[transition-state theory on HSE06-D3(BJ)//r2SCAN+rVV10] a-HfO₂ with a surface OH coverage of 6.7 per nm², reaction O-[C3H9Si]* + GaCl3 → O-GaCl2* + [C3H9Si]Cl at a full inhibitor layer of (dimethylamino)trimethylsilane (bound by SiMe3(NMe2) + H* → SiC3H9* + C2H7N; 2.5 per nm²), A = 1.19 nm², P = 10 Pa (remark: not checked against measurements; one patch of a glass that a learned potential made; with estimated vibrations): base-10 logarithm of the per-site net rate in s⁻¹ at 150 °C, assuming no competing reactions = -11.6, base-10 logarithm of the per-site net rate in s⁻¹ at 250 °C, assuming no competing reactions = -6.9, base-10 logarithm of the per-site net rate in s⁻¹ at 350 °C, assuming no competing reactions = -3.7
[transition-state theory on ωB97M-V//r2SCAN+rVV10] SiOCH, modeled as methylated amorphous SiO₂ with 2.8 Si-CH₃ and 1.4 OH per nm², reaction O-H* + Si(NCO)4 → O-Si(NCO)3* + HNCO, A = 1.45 nm², P = 10 Pa (remark: r2SCAN+rVV10 missed its lab check on sticking probabilities; one patch of a glass that a learned potential made; the slab may have a lower form): base-10 logarithm of the per-site net rate in s⁻¹ at 150 °C, assuming no competing reactions = -9.6, base-10 logarithm of the per-site net rate in s⁻¹ at 250 °C, assuming no competing reactions = -8.3, base-10 logarithm of the per-site net rate in s⁻¹ at 350 °C, assuming no competing reactions = -7.4, base-10 logarithm of the per-site net rate in s⁻¹ at 450 °C, assuming no competing reactions = -6.8
[transition-state theory on rev-vdW-DF2//r2SCAN+rVV10] pristine TiN(100), reaction Mo(CO)6 → Mo(CO)5* + CO* at a full inhibitor layer of ethanol (bound by EtOH → C2H5O* + ½ H2; 6.7 per nm²), less one molecule per cell,, A = 1.78 nm², P = 10 Pa (remark: not checked against measurements; a product has no bond to the surface, and might desorb; the product can fall back, so it assumes a further step that takes 1 s; with estimated vibrations): base-10 logarithm of the per-site net rate in s⁻¹ at 150 °C, assuming no competing reactions = -24.2, base-10 logarithm of the per-site net rate in s⁻¹ at 250 °C, assuming no competing reactions = -22.6, base-10 logarithm of the per-site net rate in s⁻¹ at 350 °C, assuming no competing reactions = -21.5
[transition-state theory on r2SCAN+rVV10] bare tungsten(110), reaction [C4H12NSi]* + MoCp2H2 → H* + [C4H12NSi]MoH(C5H5)2* (MoCp2H2 = bis(cyclopentadienyl)dihydridomolybdenum) at a full inhibitor layer of bis(dimethylamino)dimethylsilane (bound by SiMe2(NMe2)2 → SiC4H12N* + C2H6N*; 1.3 per nm²), A = 1.48 nm², P = 10 Pa (remark: not checked against measurements; from a constrained structure, not a true saddle; other bonds change too; with estimated vibrations): base-10 logarithm of the per-site net rate in s⁻¹ at 150 °C, assuming no competing reactions = -21.1, base-10 logarithm of the per-site net rate in s⁻¹ at 250 °C, assuming no competing reactions = -17.2, base-10 logarithm of the per-site net rate in s⁻¹ at 350 °C, assuming no competing reactions = -14.6
[transition-state theory on r2SCAN+rVV10] bare ruthenium(101̄0), reaction HfCl4 → HfCl3* + Cl* at a full inhibitor layer of aniline (bound by aniline → C6H6N* + ½ H2; 3.3 per nm²), less one molecule per cell,, A = 0.92 nm², P = 10 Pa (remark: not checked against measurements; r2SCAN+rVV10's magnetism here may be an artefact; the product can fall back, so it assumes a further step that takes 1 s; with estimated vibrations): base-10 logarithm of the per-site net rate in s⁻¹ at 150 °C, assuming no competing reactions = 4.1, base-10 logarithm of the per-site net rate in s⁻¹ at 250 °C, assuming no competing reactions = 4.0, base-10 logarithm of the per-site net rate in s⁻¹ at 350 °C, assuming no competing reactions = 3.4
[transition-state theory on rev-vdW-DF2//r2SCAN+rVV10] bare copper(111), reaction Ru(chd)(CO)3 → Ru(chd)(CO)2* + CO* (Ru(chd)(CO)3 = tricarbonyl(1,3-cyclohexadiene)ruthenium) at a full inhibitor layer of 3-hexyne (bound by hexyne → C6H9* + ½ H2; 2.7 per nm²), A = 1.48 nm², P = 10 Pa (remark: not checked against measurements; the product can fall back, so it assumes a further step that takes 1 s; with estimated vibrations): base-10 logarithm of the per-site net rate in s⁻¹ at 150 °C, assuming no competing reactions = -18.6, base-10 logarithm of the per-site net rate in s⁻¹ at 250 °C, assuming no competing reactions = -17.8, base-10 logarithm of the per-site net rate in s⁻¹ at 350 °C, assuming no competing reactions = -17.2